| compound | symmetry | case | method | result |
|---|---|---|---|---|
| ScGaAl₂N₄ (scandium gallium aluminum nitride) | Cmmm | under 16 GPa | DFT-LDA | computed E_g (direct) 2.140 eV |
| Cu2HfAs2 | P-3m1 | - | MACE-MPA-0 (machine-learned potential) | E_form -0.40 eV atom⁻¹ |
| tellurium disulfide (TeS₂) | Fdd2 | - | PET-OMat-S (machine-learned potential) | average volume per atom 28.6 Å³ per atom |
| BaSr3Sb2O | I4mm | - | SevenNet-0 (machine-learned potential) | polycrystalline shear modulus in the Voigt-Reuss-Hill approximation 16.27 GPa; Young's modulus E in the Hill approximation 42.16 GPa; elastic modulus C11 65.72 GPa; elastic modulus C12 26.83 GPa; elastic modulus C13 22.67 GPa; elastic modulus C33 42.23 GPa |
| WRu2Zn | Fm-3m | at 10 GPa | vdW-DF-cx | lowest ω_opt(Γ) (< 0 if imaginary) 155.9 1/cm |
| In₂ZnSiP₄ | I-42m | - | MACE-MPA-0+D3(BJ) (machine-learned potential) | E_form -0.22 eV atom⁻¹ |
| Sc8LiMg3 | Cm | - | SevenNet-l3i5 (machine-learned potential) | polycrystalline shear modulus in the Voigt-Reuss-Hill approximation 19.47 GPa; Young's modulus E in the Hill approximation 51.51 GPa; highest zone-center phonon frequency of the computed cell 275.4 1/cm; ΔE_mix vs. Cmcm Sc₂Mg and Cmcm Sc₂Li -0.905 meV/atom; Poisson's ratio (Voigt–Reuss–Hill average) 0.323; polycrystalline P-wave velocity 5.394 km s⁻¹ |
| Ca₄ZnCdAs₄ (calcium zinc cadmium arsenide) | Cm | - | rev-vdW-DF2 | m_e* 0.12 mₑ |
| cesium hexafluoroscandate (Cs₃ScF₆) | I4/m | - | r2SCAN+SOC | average volume per atom 21.9 Å³ per atom |
| Mo6SnGe | Pm-3 | - | r²SCAN | E_form -0.03 eV atom⁻¹ |
| V2HfWS8 | Pmm2 | - | GGA-PBEsol | magnetic moment 0.11 μB per atom |
| TiReSn₂S₈ (titanium rhenium tin sulfide) | C2/m | - | HSE | lowest ω_opt(Γ) (< 0 if imaginary) -115.1 1/cm |